First-principles data

Compound, Theory, Remark, "E_f (vs. NH₃(g), H₂(g)) [eV]"
NH₂ adsorbed on Al/Cu-terminated θ-CuAl₂(101), RPBE//rev-vdW-DF2, the same calculation in rev-vdW-DF2 missed its lab check, -0.57